Calculated properties

According to TASK, H_i close to the Ge(001)–GeO2 boundary (0.1 Å into the Ge from interface 2, bonded to 1 O at charge +1, bonded to 1 O at charge -1) (remark: one site in one model; a metastable level in HSE06; the H stays a proton, with its electrons on the stack's own atoms; the same calculation in HSE06 missed its lab check) has a Fermi energy relative to the Ge VBM at which charge states +1 and 0 are equally stable of 0.62 eV and a Fermi energy relative to the Ge VBM at which charge states 0 and -1 are equally stable of 0.08 eV.